Calculations on KLuF4 [R-3m] with PBEsol yield a volume of 15.2 Å³/atom.